DFT results

We ran PBEsol+DMFT on RuCo2Ni in Cm (+1.5% biaxial strain in the (010) plane) and found that its largest lasting moment of a d shell in the paramagnet is 0.668 μB, its largest instantaneous moment of a d shell is 1.606 μB and its mass enhancement of the quasiparticles is 1.924.
When MnCo2Pd8 in C2/m, monoclinic is calculated with PBEsol+DMFT, the largest lasting moment of a d shell in the paramagnet is 4.092 μB and the largest instantaneous moment of a d shell is 4.171 μB.
We ran PBEsol+DMFT on ZrCoSi in Pnma, orthorhombic ((100) in-plane biaxial strain of -3%) and found that its largest lasting moment of a d shell in the paramagnet is 0.127 μB, its largest instantaneous moment of a d shell is 1.397 μB and its mass enhancement of the quasiparticles is 1.161.
When vanadium monoboride (VB) in Pnma, orthorhombic (same cell size and shape as MnB) is calculated with PBEsol+DMFT, the largest lasting moment of a d shell in the paramagnet is 0.000 μB, the largest instantaneous moment of a d shell is 1.742 μB and the mass enhancement of the quasiparticles is 1.151.
We ran PBEsol+DMFT on Fe5Co6In in Immm, orthorhombic ((001) in-plane biaxial strain of +1.6%) and found that its largest lasting moment of a d shell in the paramagnet is 2.475 μB and its largest instantaneous moment of a d shell is 2.713 μB.
When ScMnPd6 in P4/mmm is calculated with PBEsol+DMFT, the largest lasting moment of a d shell in the paramagnet is 4.069 μB and the largest instantaneous moment of a d shell is 4.153 μB.
We ran PBEsol+DMFT on VSTe in I212121 (on the lattice of SnSTe) and found that its largest lasting moment of a d shell in the paramagnet is 1.097 μB, its largest instantaneous moment of a d shell is 2.026 μB and its mass enhancement of the quasiparticles is 2.206.
When Mn2CuAu3 in Cmmm (+2.4% shear strain between [001] and [100]) is calculated with PBEsol+DMFT, the largest lasting moment of a d shell in the paramagnet is 3.782 μB and the largest instantaneous moment of a d shell is 3.876 μB.
We ran PBEsol+DMFT on Ni2P in P42/mnm and found that its largest lasting moment of a d shell in the paramagnet is 0.061 μB, its largest instantaneous moment of a d shell is 0.956 μB and its mass enhancement of the quasiparticles is 1.288.
When Ru3Ni5 in Cmmm, orthorhombic is calculated with PBEsol+DMFT, the largest lasting moment of a d shell in the paramagnet is 0.284 μB, the largest instantaneous moment of a d shell is 1.578 μB and the mass enhancement of the quasiparticles is 1.556.
When NbCrN in P4/nmm (+1% uniaxial strain along [110]) is calculated with PBEsol+DMFT, the largest lasting moment of a d shell in the paramagnet is 0.130 μB, the largest instantaneous moment of a d shell is 1.918 μB and the mass enhancement of the quasiparticles is 1.224.
When Ru4IrRhSi2 in P-4m2 is calculated with PBEsol+DMFT, the largest lasting moment of a d shell in the paramagnet is 0.335 μB, the largest instantaneous moment of a d shell is 1.586 μB and the mass enhancement of the quasiparticles is 1.309.
We ran PBEsol+DMFT on Os4FeGa5 in P4/mmm, tetragonal ((110) in-plane biaxial strain of -0.8%) and found that its largest lasting moment of a d shell in the paramagnet is 0.869 μB, its largest instantaneous moment of a d shell is 1.908 μB and its mass enhancement of the quasiparticles is 1.374.
We ran PBEsol+DMFT on CaNi4O8 in R-3m and found that its largest lasting moment of a d shell in the paramagnet is 1.768 μB and its largest instantaneous moment of a d shell is 1.836 μB.
We ran PBEsol+DMFT on PtCo5Al6 in Cmmm, orthorhombic and found that its largest lasting moment of a d shell in the paramagnet is 0.320 μB, its largest instantaneous moment of a d shell is 1.353 μB and its mass enhancement of the quasiparticles is 1.600.
When MnFeGe in Pmmn, orthorhombic (under an applied pressure of 6 GPa) is calculated with PBEsol+DMFT, the largest lasting moment of a d shell in the paramagnet is 2.819 μB and the largest instantaneous moment of a d shell is 3.153 μB.